Calculated properties

Formula & Space group & Case & Method & Remark & Result \\
\hline
Ta2W3Mo3 & Pmm2 & neutral W-on-Ta antisite (next to 4 Mo, 4 Ta and 6 W), 32-atom cell & r2SCAN+D3(BJ)-ATM & - & density of states within about 0.4 eV of the Fermi level 0.428 states/eV per atom \\
SnGe & P-1 & neutral Sn vacancy (site 2 of 3), 24-atom cell & optPBE-vdW & - & density of states within about 0.4 eV of the Fermi level 0.149 states/eV per atom \\
S2 Te2 Y3 & P-1 & neutral v$_{\mathrm{Y}}$ (next to 4 S and 2 Te), 35-atom cell & DFT (PBEsol) & doubtful: it relaxed to a cell whose proportions differ from the given one's by over 8% & density of states within about 0.4 eV of the Fermi level 0.179 states/eV per atom \\
Cu9 Sb1 Sn2 & C2/m & Ag$_{\mathrm{Cu}}$ (site 1 of 4), 1 in 36 & hybrid DFT (HSE06) & - & density of states within about 0.4 eV of the Fermi level 0.201 states/eV per atom \\
C1 Ge5 Si4 & Imm2 & neutral v$_{\mathrm{Si}}$ (site 2 of 4), 50-atom cell & HISS & doubtful: the average over energy may be far from the value at the Fermi level itself, and can even change the other way & density of states within about 0.4 eV of the Fermi level 0.027 states/eV per atom \\
Co1 Pd1 Si1 & P4/nmm & Ge$_{\mathrm{Si}}$, 1 in 8 & hybrid DFT (HSE06) & - & density of states within about 0.4 eV of the Fermi level 0.408 states/eV per atom \\
TaVCu & Cmmm & - & DFT (r2SCAN) & - & density of states within about 0.4 eV of the Fermi level 0.822 states/eV per atom; energy of mixing from V2Cu and Ta2Cu in the Fmmm structure 18.38 meV/atom \\
Mo3ReS6Te2 & P1 & - & rVV10 & - & density of states within about 0.4 eV of the Fermi level 0.275 states/eV per atom \\
Nb1 Se2 Te2 W1 & Cm & Bi$_{\mathrm{Se}}$ (site 1 of 4), 12.5% Bi & DFT (r2SCAN) & doubtful: the cells may differ in a second way, such as a distortion that only some of them made, so their differences needn't come from the stated change & density of states within about 0.4 eV of the Fermi level 0.453 states/eV per atom \\
Co3 Ni1 Rh2 & C2/m & - & DFT-LDA & - & density of states within about 0.4 eV of the Fermi level 1.518 states/eV per atom; spin polarisation near the Fermi level -11.57 %; largest spin moment on one atom 1.618 μB \\
Sc6ZnIn & P4/mmm & neutral Sc vacancy (next to 4 In and 8 Sc), 32-atom cell & DFT (PBEsol) & - & density of states within about 0.4 eV of the Fermi level 1.338 states/eV per atom \\
Ga1 Mg1 & Cmcm & In$_{\mathrm{Mg}}$, 1 in 12 & DFT (PBEsol) & - & density of states within about 0.4 eV of the Fermi level 0.296 states/eV per atom \\
Ni2AuZn & P4/mmm & neutral Ni vacancy, 32-atom cell & DFT (r2SCAN) & - & density of states within about 0.4 eV of the Fermi level 0.740 states/eV per atom; spin polarisation near the Fermi level -53.79 %; net spin moment of the cell 5.359 μB; largest spin moment on one atom 0.620 μB \\
Ti3Mo3Ge2Si & P31m & neutral Ge vacancy, 27-atom cell & OFR2 & - & density of states within about 0.4 eV of the Fermi level 0.721 states/eV per atom \\
Al8 Fe4 Zr1 & C2/m & neutral Zr$_{\mathrm{Al}}$ (14-fold site), 26-atom cell & DFT (r2SCAN) & - & density of states within about 0.4 eV of the Fermi level 0.459 states/eV per atom; spin polarisation near the Fermi level -22.45 %; net spin moment of the cell 12.5 μB; largest spin moment on one atom 2.001 μB \\
Cu1 In1 Sc1 & P6$_{3}$/mmc & Hf$_{\mathrm{Sc}}$, 1 in 12 & DFT (r2SCAN) & - & density of states within about 0.4 eV of the Fermi level 0.627 states/eV per atom \\
C7 Hf2 Ta5 & R-3m & W$_{\mathrm{Ta}}$ (site 1 of 3), 5% W & r2SCAN+rVV10 & - & density of states within about 0.4 eV of the Fermi level 0.265 states/eV per atom \\
L12 TiIr$_{3}$ & - & W$_{\mathrm{Ir}}$, 8.33% W & DFT (PBEsol) & - & density of states within about 0.4 eV of the Fermi level 0.683 states/eV per atom \\
Ba1 O8 P2 Sc1 & P-3m1 & Se$_{\mathrm{P}}$, 1 in 6 & r2SCAN+SOC & - & density of states within about 0.4 eV of the Fermi level 0.584 states/eV per atom \\
Si1 Y2 Zn5 & P2$_{1}$/m & Al$_{\mathrm{Zn}}$ (3-fold site), 1 in 20 & DFT (PBEsol) & - & density of states within about 0.4 eV of the Fermi level 0.342 states/eV per atom \\
Al1 Rh2 Ta1 & I4/mmm & - & DFT (PBEsol) & - & density of states within about 0.4 eV of the Fermi level 0.464 states/eV per atom \\
Ba1 Ca2 In2 Mg2 & R-3m & Ge$_{\mathrm{In}}$, 1 in 8 & hybrid DFT (HSE06) & - & density of states within about 0.4 eV of the Fermi level 0.350 states/eV per atom \\
Co5 Ga1 Ni2 & Amm2 & - & WC & - & density of states within about 0.4 eV of the Fermi level 1.052 states/eV per atom; spin polarisation near the Fermi level -57.48 %; largest spin moment on one atom 1.665 μB \\
Ba3Ag8 & Immm & - & DFT (r2SCAN) & - & density of states within about 0.4 eV of the Fermi level 0.363 states/eV per atom \\
Ag1 Cr4 Se8 Zn1 & I-4m2 & Br$_{\mathrm{Se}}$ (next to 1 Ag and 3 Cr), 1 in 16 & DFT (PBEsol) & - & density of states within about 0.4 eV of the Fermi level 0.265 states/eV per atom; spin polarisation near the Fermi level 78.18 %; net spin moment of the cell 23.02 μB; largest spin moment on one atom 2.882 μB \\
Ba4SrCa3 & P4/mmm & Zr substituting for Sr, 1 in 4 & hybrid DFT (HSE06) & - & density of states within about 0.4 eV of the Fermi level 1.306 states/eV per atom \\
Ca2 S1 & R-3m & neutral v$_{\mathrm{S}}$, 24-atom cell & DFT (r2SCAN) & - & density of states within about 0.4 eV of the Fermi level 0.466 states/eV per atom \\
Ge3 Ti5 & P-31m & In$_{\mathrm{Ge}}$, 1 in 18 & DFT (r2SCAN) & - & density of states within about 0.4 eV of the Fermi level 0.680 states/eV per atom \\
Ga3 Y1 & Pm-3m & - & MS2 & doubtful & density of states within about 0.4 eV of the Fermi level 0.352 states/eV per atom \\
Mg6 Pd5 Sn1 & Immm & - & DFT (PBEsol) & - & density of states within about 0.4 eV of the Fermi level 0.335 states/eV per atom; shear modulus (Hill average) 34.43 GPa; Young's modulus (Hill average) 91.94 GPa; Poisson's ratio (Hill average) 0.335; longitudinal speed of sound in a polycrystal 4.561 km/s; transverse speed of sound in a polycrystal 2.271 km/s \\
Cr4 V3 & R-3 & Ti$_{\mathrm{Cr}}$ (next to 8 Cr), 1 in 16 & hybrid DFT (HSE06) & doubtful: it relaxed to a cell whose proportions differ from the given one's by over 8% & density of states within about 0.4 eV of the Fermi level 0.648 states/eV per atom \\
Au1 Cu1 Ge2 Sr1 & I-4m2 & - & DFT (r2SCAN) & - & density of states within about 0.4 eV of the Fermi level 0.315 states/eV per atom \\